HSE run on CaRbSb, (100)-oriented film, ~11 Å thick finished: calculated minimum direct energy gap = 1.755 eV
HSE run on C₂N₆Nb₃Ti₅ (space group Pm, monoclinic), neutral carbon vacancy (next to 4 Nb and 2 Ti), 32-atom supercell finished: density of states within about 0.4 eV of the Fermi energy = 0.324 states/eV per atom